Crystal	Symmetry	Functional	Calculated band gap [eV]
orthorhombic potassium chlorosulfonate (KSO3Cl)	#62	HSE06 hybrid DFT	6.1
rhombohedral Rh3AgCa2O8	#160	HSE06 hybrid DFT	0.8
trigonal RuSnBaO6	#163	HSE06 hybrid DFT	1.7
monoclinic AgTeO3	#14	HSE06 hybrid DFT	3.4
NaSrBr2Cl	Cmcm	r²SCAN+rVV10	5.1
hexagonal Sc3C2Br	#194	HSE06 hybrid DFT	1.3
monoclinic Cd2Ge2As3P	#5	GW (G0W0@r²SCAN)	0.8
hexagonal Nb3ZrS6	#182	HSE06 hybrid DFT	0.3
Ag3BiF7	Cm	HSE06 hybrid DFT	0.8
tetragonal Pd4Sr2GeAs3	#115	r2SCAN meta-GGA	0.0
Sr2Ni4Ga3Sn	P-4m2	r2SCAN meta-GGA	0.0
K2Ba2US6	C2/m	HSE06 hybrid DFT	2.4